Simulation summary

Crystal, Space group, Theory, Remark, Theoretical electronic band gap [eV]
Pm2O3, P-3m1, DD-RSH-CAM, 4f levels left out, 6.22